Simulation summary

crystal	case	theory	remark	C_Q(⁶⁷Zn) [MHz]
amorphous InGaZnO4	Zn atom (bonded to 4 O at 1.87 to 2.04 Å), defect-free, quenched sample 7	r2SCAN with semicore states	such values missed their lab check; a learned potential made the glass	-24.4